DFT results

When the (010) facet of ferroelectric sodium nitrite (13.6 Å film) is calculated with PBE (remark: doubtful: it includes the strain energy of another functional's geometry), the surface energy is 0.32 J/m2.